Simulation summary

amorphous SiO2 with 4.1 OH per nm², band of the N-C stretch of CH2 bonded to C and N (mixed with the N-C stretch of CH3 bonded to N; one mode per cell) at the reacting site before the step O-H* + (O)2Hf(NEtMe)2* → (O)3Hf(NEtMe)* + HNEtMe (earlier: Hf(NEtMe)4 binds at O-H and loses NEtMe as HNEtMe, then the grafted group loses NEtMe as HNEtMe to another O-H), 1.5 nm² cell
functional: r2SCAN+rVV10
remark: one small patch, and a learned potential made the glass
mean length of the bonds involved in the stretch: 1.463 Å
Cartesian IFC between the bonded atoms in the bond direction: 17.7 eV/Å²
relative weight of the specified vibration in the band: 36 %

amorphous InGaZnO₄ with a surface OH density of 6.9 nm⁻², band of the Zr-O stretch of O bonded to two Zn and Zr (one mode per cell) at the reacting site before the step O-ZrCl3* + H2O → O-ZrCl2(OH)* + HCl (earlier: ZrCl4 binds at O-H and loses Cl as HCl), supercell cross-section 1.2 nm²
functional: r2SCAN+rVV10
remark: one small patch, and a learned potential made the glass; other bonds also changed, which the equation doesn't show
mean length of the bonds involved in the stretch: 1.923 Å
Cartesian IFC between the bonded atoms in the bond direction: 19.0 eV/Å²
relative weight of the specified vibration in the band: 75 %

β-Si₃N₄(0001) with surface densities of 6.0 nm⁻² for NH₂ and 6.0 nm⁻² for NH, band of the C-C stretch of CH2 bonded to C and Si (mixed with the rock of CH3 bonded to C; the higher in wavenumber of 2 such; one mode per cell) at the reacting site after the step N-H* + Si(nPr)(OMe)3 → N-Si(nPr)(OMe)2* + MeOH, supercell cross-section 1.5 nm²
functional: r2SCAN+rVV10
remark: the product may have lower forms
mean length of the bonds involved in the stretch: 1.531 Å
Cartesian IFC between the bonded atoms in the bond direction: 16.9 eV/Å²
relative weight of the specified vibration in the band: 39 %

hydroxylated monoclinic HfO₂(-111) slab carrying 2.3 bridging and 2.3 terminal OH groups per square nanometer, band of the Mo-O stretch of O bonded to two Hf and Mo (mixed with the symmetric Hf-O stretch of O bonded to two Hf and Mo; one mode per cell) at the reacting site before the step O-MoF5* + H2O → O-MoF4(OH)* + HF (earlier: MoF6 binds at O-H and loses F as HF), supercell cross-section 1.3 nm²
functional: rev-vdW-DF2
remark: other bonds also changed, which the equation doesn't show
mean length of the bonds involved in the stretch: 1.930 Å

Si(100)-(2×1), with one H on each dimer atom, band of the symmetric N-C stretch of CH2 bonded to C and N (mixed with the antisymmetric Hf-N stretch of N bonded to two C and Hf; skeletal bend at N bonded to two C and Hf; the lower in wavenumber of 2 such; one mode per cell) at the reacting site after the step Si-H* + Hf(NEt2)4 → Si-Hf(NEt2)3* + HNEt2, 1.2 nm² cell
functional: rev-vdW-DF2
remark: the product may have lower forms
mean length of the bonds involved in the stretch: 1.458 Å

pristine Mo(110), band of the symmetric C-H stretch of CH3 bonded to O (one mode per cell) at the reacting site before the step OMe* → O* + CH3* (earlier: OMe is adsorbed alone), supercell cross-section 1.1 nm²
functional: r2SCAN+rVV10
mean length of the bonds involved in the stretch: 1.093 Å
Cartesian IFC between the bonded atoms in the bond direction: 30.0 eV/Å²